{"formula": "CrOF3", "sg": "P41", "xc": "BEEF-vdW", "largest spin moment on one atom [μB]": 1.050}
{"formula": "orthorhombic MnGeN2", "xc": "DFT (LDA)", "largest spin moment on one atom [μB]": 4.425, "experiment": "ordered moment 3.5 μB (for Mn, 298 K)"}
{"formula": "trigonal MnYCsBr6 (11-20)", "sg": "P312", "case": "t_film = 7.0 Å", "xc": "DFT-PBEsol", "largest spin moment on one atom [μB]": 4.294}
{"formula": "cubic Rh6Mn2B", "sg": "Fm-3m", "case": "neutral hydrogen interstitial, simulation box of 36 atoms", "xc": "DFT-PBEsol", "remark": "doubtful: the result may have an error that comes from the set-up or the analysis", "largest spin moment on one atom [μB]": 3.519}